* monoclinic ZrO2 (P21/c), Si on Zr's site, charge 0: r2SCAN meta-GGA (remark: such values missed their lab check) initial-state O 1s binding-energy shift from the perfect crystal (one atom 1.6 Å from the defect's centre) 0.49 eV, initial-state O 1s binding-energy shift from the perfect crystal (mean over 2 atoms 1.7 Å from the defect's centre, the lower in value of 2 sorts there) 0.43 eV, initial-state O 1s binding-energy shift from the perfect crystal (one atom 1.7 Å from the defect's centre, the higher in value of 2 sorts there) 0.57 eV, initial-state O 1s binding-energy shift from the perfect crystal (one atom 2.8 Å from the defect's centre) -0.44 eV, initial-state O 1s binding-energy shift from the perfect crystal (mean over 2 atoms 3.0 Å from the defect's centre) -0.60 eV, initial-state O 1s binding-energy shift from the perfect crystal (one atom 3.2 Å from the defect's centre) 0.05 eV